LAK on r²SCAN geometries predicts that a Ga atom (neighbours O at 1.79, 1.84, 1.87 and 1.89 Å; nearest metal Zn at 2.80 Å; 6.04 Å from the defect) at an O vacancy holding one H (charge 0; as H on metal; the missing O was bonded to 1 Ga and 3 Zn; nearest metals Zn at 1.7 Å, Zn at 2.0 Å, Ga at 2.2 Å, Zn at 2.7 Å and Zn at 3.0 Å) in amorphous Ga-Zn-O with Ga:Zn = 1:1 (remark: not checked against measurements; a learned potential made the glass; it may ionize in a larger cell; the isotropic part lacks core polarization; this form is never the stable one in HSE06) has a ⁶⁹Ga isotropic HFC constant of 83.7 MHz, a ⁶⁹Ga principal HFCC (smallest in magnitude) of 81.7 MHz, an intermediate-magnitude ⁶⁹Ga A-tensor principal component of 82.0 MHz and a principal ⁶⁹Ga HFCC (largest in magnitude) of 87.5 MHz. HSE06 predicts that Er substituting for In in bixbyite indium(III) oxide (24d site, 6-fold O coordination, mean distance 2.19 Å) has a nearest-neighbour Er–O distance, charge state 0 of 2.20 Å and an off-center distance of the Er dopant, charge state 0 of 0.01 Å. TASK on r²SCAN geometries predicts that AlP (F-43m) with Te on 6.25% of the P sites (1.5×10²¹ cm⁻³) (periodic array of neutral dopants, at the undoped r2SCAN lattice, no spin-orbit coupling) (remark: not checked against measurements) has an rms electron–impurity matrix element times supercell volume at momentum transfer 1.15 Å⁻¹, 0.00 eV from the band edge of 110 eV Å³. optB88-vdW//rev-vdW-DF2 gives Al(C2H5)3 on Al/Ni-terminated NiAl(110) with 3.0 Me-amd nm⁻² preadsorbed (1.64 nm² cell, Me-amd: N,N'-dimethylacetamidinate) (remark: the same calculation in rev-vdW-DF2 missed its lab check on clean surfaces; the clean surface's cell may differ in width; it binds differently on the clean surface) a change in adsorption energy relative to the clean surface (positive = weaker binding) of 0.46 eV. DLPNO-CCSD(T)/CBS//B3LYP-D4 plus ωB97M-V/SMD solvation gives the aqueous-phase hydrolysis of the Ge-Si linkage by water in the GeH2(SiH3)-SiH3 cluster representing SiGe (2 further explicit waters, in pure water, an alternative to the lowest path found, direct path with no adduct) (remark: this method missed its lab check; ωB97M-V's barriers for Ge and SiGe are far above those from measured etch rates) a Δ‡G at 25 °C (greatest increase from the reactants or any preceding local minimum) of 230.9 kJ/mol. r2SCAN gives F-43m InAs containing 2.8×10²⁰ cm⁻³ of Al_In defects (1.56% of In sites) (periodic array of neutral dopants, at the undoped r2SCAN+rVV10 lattice, site symmetry -43m) (remark: not checked against measurements) an avg. NN bond length at the Al atom of 2.486 Å, an off-site displacement of the aluminum atom of 0.00 Å and a mean nearest-neighbour distance at the substitution site in the pristine host of 2.634 Å. BEEF-vdW on rev-vdW-DF2 geometries predicts that an ordered monolayer of the sulfonic acid C12H26O3S (R-SO3H → RSO3* + H*, R = dodecyl, H* on a surface anion) on clean RuO2(110) surface (5.1 molecules per nm², 2 per cell) (remark: not checked against measurements; r2SCAN+rVV10's magnetism here may be an artefact) has a work function of the surface without the monolayer of 5.78 eV. r²SCAN+rVV10 predicts that the ligand transfer F* + NbCl5 → Cl* + NbFCl4, which hands Cl to a top Zr atom (originally bonded to 5 F and 3 O) on m-ZrO2(-111) fluorinated to 18.0 F per nm² (1.33 nm² cell) (remark: other bonds change too; the product has a lower form; the starting site has a lower form; the surface is metastable, as it has a lower form) has a r(Cl–Zr) for the newly formed bond, product of 2.61 Å. r2SCAN predicts that an In atom (bonded to 6 O; to 5 O without the defect; 2.52 Å from the defect) at interstitial H (charge +1; as a hydroxyl; nearest metals In at 2.5 Å, Zn at 2.5 Å, Zn at 2.8 Å, In at 2.9 Å and In at 3.0 Å) in amorphous In-Ga-Zn-O (In:Ga:Zn = 3:2:1) (remark: not checked against measurements; a learned potential made the glass; without the cell's charged background, about 0.2 eV higher per unit of positive charge; with the core hole its sign may differ) has an initial-state contribution to the In 1s binding energy shift from the average over In atoms in the defect-free film of 0.58 eV and an initial-state In 1s core-level binding energy shift relative to the same atom in the defect-free structure of -0.01 eV. HSE06 gives an O-vacancy defect close to the HfO2-on-GaAs(001) interface (GaAs termination: Ga) (2.3 Å into the amorphous HfO2 from interface 2, the lower cation-terminated (001) face of GaAs against HfO2, at a site bonded to 3 Hf) (remark: one site in one model; shallow levels aren't counted; the defect moves or rebonds away from this site; a lower structure may be missing) a thermodynamically stable charge state for all Fermi levels in the GaAs gap of 2 e. harmonic transition-state theory on rev-vdW-DF2 gives the reaction Al(N(CH3)2)2(iPr-amd)* → Al(N(CH3)2)(iPr-amd)* + N(CH3)2* on Al/Cu-terminated θ-CuAl2(101) (iPr-amd: N,N'-diisopropylacetamidinate) (remark: this method missed its lab check on barriers) a log10 of the forward rate coefficient in s⁻¹ at 200 °C of 10.8, a log10 of the forward rate coefficient in s⁻¹ at 300 °C of 11.2, a log10 of the forward rate coefficient in s⁻¹ at 400 °C of 11.4, a log10 of the backward rate constant in site⁻¹ s⁻¹ at 300 °C and unit coverages of 4.2 and a log₁₀ of the surface reaction probability per collision from the gas phase at 300 °C of 0.0. collision-limit rate theory on ωB97M-V//ωB97X-D3(BJ) gives the gas-phase formation of Nb(NH2)4Cl and HCl from Nb(NH2)3Cl2 and NH3 by protonolysis (remark: this method missed its lab check on rates; no saddle was found, and the real rate may be far lower; a second search found a slower path, over a saddle) a common logarithm of an upper bound on the second-order rate coefficient in cm³ molecule⁻¹ s⁻¹ at 100 °C in the infinite-pressure limit of -18.7, a common logarithm of an upper bound on the second-order rate coefficient in cm³ molecule⁻¹ s⁻¹ at 200 °C in the infinite-pressure limit of -16.8, a common logarithm of an upper bound on the second-order rate coefficient in cm³ molecule⁻¹ s⁻¹ at 300 °C in the infinite-pressure limit of -15.5 and a common logarithm of an upper bound on the second-order rate coefficient in cm³ molecule⁻¹ s⁻¹ at 400 °C in the infinite-pressure limit of -14.6. HSE06 on r²SCAN geometries predicts that an In atom (bonded to 4 O; to 5 O without the defect; 2.15 Å from the defect) at an O vacancy with one H 3.0 Å away (charge +1; as H on metal; the missing O was bonded to 2 In and 2 Ga; the metals nearest to the vacant site are In at 2.2 Å, Ga at 2.4 Å, Ga at 2.4 Å, In at 2.8 Å and Ga at 3.4 Å) in amorphous In-Ga-O with In:Ga = 1:1 (remark: such values missed their lab check, which had only other elements; a learned potential made the glass) has a ¹¹⁵In quadrupole coupling C_Q (eQV_zz/h) of -145 MHz. r2SCAN predicts that Ni at the Σ13 symmetric tilt grain boundary of hcp Ru with boundary plane (31-40) and tilt axis [0001] (one solute atom per 0.83 nm²) (remark: not checked against measurements; the host has moments that may be an artifact) has an E_seg^FS (substitutional site in bulk Ru → as-cleaved surface site, negative = bound) of -0.70 eV. r2SCAN predicts that a boron–nitrogen defect pair (B_{Mg}–N_{O}) in B1 magnesia (charge -2, atom: Mg with 5 O at 2.06 to 2.15 Å, 1 N at 2.17 Å and 1 B at 2.51 Å, 2.2 Å from the defect) has a net Bader charge on Mg in the ground state of 1.66 e and a shift in the QTAIM atomic charge of Mg from its value in the defect-free crystal of -0.01 e. r2SCAN gives a boron–oxygen defect pair (B_{Si}–O_{C}) in 4H-silicon carbide (4H polytype, charge +1, Cs symmetry, local vibrational mode: the 2nd highest of 2, mostly of atoms other than the defect's B and O, in a phonon gap) (remark: its lab check passed, but had no case like this) a ¹¹B→¹⁰B isotope shift of the harmonic frequency for the defect's B atom of 1.6 1/cm and a change in harmonic vibrational frequency when carbon-13 replaces one carbon-12 atom 1.64 Å from the defect's boron of -10.0 1/cm. r2SCAN gives a phosphorus–phosphorus defect pair (P_{Si}–P_{Si}) in sinoite (disilicon dinitride oxide) (charge -2) a q_Bader(N) for one atom 1.5 Å from the defect center of -2.13 e, a q_Bader(O) for one atom 1.8 Å from the defect center of -1.57 e, a q_Bader(N) for one atom 1.9 Å from the defect center of -2.19 e, a q_Bader(N) for one atom 2.1 Å from the defect center of -2.20 e, a q_Bader(Si) for one atom 2.5 Å from the defect center of 3.13 e and a q_Bader(Si) for one atom 2.8 Å from the defect center of 3.12 e. optB86b-vdW on r²SCAN geometries gives Ti migration by the interstitial mechanism in TaN (space group P-62m) (remark: not checked against measurements) a diffusion barrier along [001] of 1.20 eV and a migration barrier in all three dimensions of 1.22 eV. BEEF-vdW on rev-vdW-DF2 geometries gives an ordered monolayer of the thiol C11H24OS (R-SH → RS* + H*, R = 11-hydroxyundecyl, H* on a surface anion) on clean GaN(10-10) surface (2.43 molecules per nm², 2 per cell) (remark: this kind of calculation missed its lab check; such changes were mostly too negative) a change in work function after coating, taken as the vacuum-level step with band bending neglected of -0.07 eV. HSE06 predicts that an O vacancy near the interface of amorphous Al2O3 on bixbyite In2O3(001) (5.1 Å into the amorphous Al2O3 from interface 2, at a site bonded to 3 Al) (remark: one site in one model) has a total spin magnetic moment (q = +1) of 1 μ_B, a shortest Al···Al separation across the vacancy, charge state +1 of 3.02 Å and a maximum on-site spin moment from Hirshfeld partitioning, on Al, charge state +1 of 0.35 μ_B. r2SCAN gives an extra Zn atom in amorphous SrTiO3 (charge +2, mean over cells) (remark: a learned potential made the glass) a Bader charge of Zn in the initial state of the migration of 1.27 e, a total magnetic moment in the initial state of migration of 0.0 μ_B, a shortest interatomic distance to Zn in the initial state of migration of 1.94 Å and a strain energy of the glass in the initial state of migration of 2.54 eV. harmonic transition-state theory on optB88-vdW//rev-vdW-DF2 gives the reaction SiCl4* → SiCl3* + Cl* on Si-terminated tetragonal WSi2(112) precovered with 9.6 CO per nm² (1.24 nm² cell) (remark: the same calculation in rev-vdW-DF2 missed its lab check on clean surfaces' barriers; the surface itself rearranges; the layer rearranges into a lower form than its reference; the layer has a lower arrangement that the search missed; the barrier may be too high, as the path starts above the reactants' lowest state; counts from the reactant's rearranged layer; the top may be too high, as its layer is in a higher form than the reactant's; the search may have missed a lower arrangement of the layer; may include a further rebuilding of the surface; the layer is metastable; the barrier may be too low, as DFT didn't follow the whole path; may be too fast, as any rise to the separated fragments isn't counted) a log10 of the forward rate coefficient in s⁻¹ at 200 °C of -4.4, a log10 of the forward rate coefficient in s⁻¹ at 300 °C of -1.4 and a log10 of the forward rate coefficient in s⁻¹ at 400 °C of 0.8. r2SCAN gives a beryllium–gallium defect pair (Be_{Ga}–Ga_{As}) in cubic gallium(III) arsenide (charge +1) (remark: such values missed their lab check, which had only other elements; the ground state's spin is unsure; one k-point can split like atoms by about 0.3 eV) an initial-state Ga 2p core-level shift ΔE_B with respect to the perfect crystal for the atom at 1.4 Å from the defect centre of 0.79 eV, an initial-state contribution to the Ga 2p XPS binding-energy shift from the pristine crystal, averaged over 2 atoms 3.3 Å from the defect centre of -0.11 eV, an initial-state Ga 2p core-level shift ΔE_B with respect to the perfect crystal for the atom at 3.9 Å from the defect centre of 0.87 eV, an initial-state contribution to the Ga 2p XPS binding-energy shift from the pristine crystal, averaged over 2 atoms 4.3 Å from the defect centre of 0.23 eV, an initial-state Ga 2p core-level shift ΔE_B with respect to the perfect crystal for the atom at 4.6 Å from the defect centre of 0.30 eV and an initial-state contribution to the Ga 2p XPS binding-energy shift from the pristine crystal, averaged over 2 atoms 4.8 Å from the defect centre of 0.20 eV. r2SCAN predicts that an O atom (bonded to 2 In and 1 Zn; to 3 In and 1 Zn without the defect; 2.65 Å from the defect) at two interstitial H from a split H2 (charge 0; as one H on metal and a hydroxyl; the metals nearest to either H are Zn at 1.6 Å, Zn at 2.5 Å, In at 2.6 Å, In at 2.6 Å and In at 2.8 Å) in amorphous In-Ga-Zn oxide (In:Ga:Zn = 1:1:2) (remark: not checked against measurements; a learned potential made the glass; with the core hole its sign may differ) has an initial-state contribution to the O 1s binding energy shift from the average over O atoms in the defect-free film of -0.28 eV and an initial-state O 1s core-level binding energy shift relative to the same atom in the defect-free structure of -0.08 eV.